Calculated properties

crystal; space group; case; theory; remark; shortest distance from Ta to its first shell of neighbours [Å]; longest distance from Ta to its first shell of neighbours [Å]
Mo₃TaN₄; P2/m; -; DFT (r2SCAN); -; 2.186; 2.194
TaNb3P4; Pm; -; DFT-PBE; -; 2.398; 2.648
gamma-TaNO; -; -; DFT-PBEsol; -; 1.903; 2.320
TaNbMo3; Cm; -; DFT-PBEsol; -; 2.751; 3.208
NbTaO₅; Cm; -; DFT (r2SCAN); -; 1.844; 2.176
TaAlO₄; C2/m; -; DFT-PBEsol; -; 1.814; 2.257
NbTaHfN₃; P2₁/m; -; DFT-PBEsol; -; 2.134; 2.257
SnTi₂TaSe₈; P2/m; -; r2SCAN+D3(BJ); -; 2.571; 2.597
NbTa₅; P2/m; -; DFT-PBEsol; -; 2.829; 3.306
TaNb2VO10; Pm; -; DFT-PBEsol; -; 1.858; 2.177
TiWTaN₃; Cm; -; DFT-PBE; -; 2.172; 2.216
Ta₂YLaO₈; C2; -; DFT-PBEsol; -; 1.867; 1.958
W₂NbTa; P2/m; -; DFT-PBEsol; -; 2.775; 2.779
TaNbN2; C2/m; -; DFT (r2SCAN); -; 2.067; 2.252
TaNb3N4; Pm; +1% uniaxial strain along [010]; DFT-PBE; doubtful: the cell may not be fully relaxed; 2.099; 2.130
VTaSe₅; Pm; -; PBE+D3(BJ); -; 2.416; 2.595